Ag2CuPSe4 (space group I-4, #82) / hybrid DFT (HSE06) / theoretical direct band gap: 1.29 eV / theoretical band gap including spin-orbit coupling: 1.22 eV
U2V2O9(SeO4)2 (space group P-1) / r²SCAN+rVV10 / total magnetic moment per atom: 0.0 μB per atom